First-principles data

Crystal; Space group; Case; Functional; Remark; Result
Zn₂AgRu; P4/mmm, #123; -; LDA; without LO-TO splitting; highest phonon wavenumber at q = 0 (without LO–TO splitting) 259 1/cm
CuCoHfSi₂; I4̄m2, #119; on the lattice of HfRhCuSi2; HSE06; -; theoretical band gap 0.0 eV